Calculations on OsO2(OH)2 (P21/c) with DFT-r2SCAN yield a net spin moment of 0.0 μ_B/atom.